Calculations on Mn2B2Si (space group Cmmm) (-2.4% biaxial strain in the (001) plane) with r²SCAN yield a cell length a of 2.824 Å, a lattice parameter b of 10.38 Å, a lattice parameter c of 2.755 Å, a ρ of 6.558 g/cm3, an average nearest-neighbor distance of 1.947 Å and a minimum first-shell distance around Si of 2.130 Å.
With r²SCAN, we obtain for orthorhombic MgPdSi₂Y (space group F222) a cell length a of 5.715 Å, a lattice parameter b of 5.721 Å, a lattice parameter c of 10.91 Å, a ρ of 5.133 g/cm3, an average nearest-neighbor distance of 2.564 Å and an Y–neighbour distance averaged over the 16 closest atoms of 3.239 Å.
Experimentally, MgO3Si (orthoenstatite, Pbca) at ambient pressure has a density of 3.209 g/cm³. With r²SCAN, we obtain for rhombohedral MgO₃Si (space group R32) (at 6 GPa) a cell length a of 4.795 Å, a lattice parameter c of 12.68 Å, a ρ of 3.962 g/cm3, an average nearest-neighbor distance of 1.823 Å, a minimum first-shell distance around Mg of 1.918 Å and a maximum first-shell bond length around magnesium of 2.136 Å.
Experiment gives BaS2 (YbS2 type, C2/c) a density of 3.84 g/cm³ (single crystal, X-ray density, X-ray diffraction). With r²SCAN, we obtain for tetragonal BaS₂ (space group I4/mcm) a cell length a of 6.363 Å, a lattice parameter c of 8.207 Å, a ρ of 4.027 g/cm3, an average nearest-neighbor distance of 2.494 Å, a minimum first-shell distance around S of 2.105 Å and a maximum first-shell bond length around sulfur of 2.105 Å.